Simulation summary

crystal  symmetry  case  method  remark  result
an extra Pt atom in hydrogenated amorphous silicon carbonitride (SiCN:H) with 39% H  -  charge 0, mean over cells' lowest sites  r2SCAN meta-GGA  this method missed its lab check; the glass is a bond-switching model  distance from Pt to its nearest atom 1.87 Å
Nb  Im-3m  substitutional Pt (Nb site) at the 1/2⟨111⟩ dislocation of screw character, Burgers vector 1/2⟨111⟩, line along ⟨111⟩, one defect per 8.5 Å of line  DFT (PBEsol)  -  distance from Pt to its nearest atom (at the core) 2.77 Å; Löwdin charge of Pt (at the core) 0.40 e; distance of its best site from the core's centre 8.9 Å; excess Voronoi volume of its best site in the clean core -0.6 %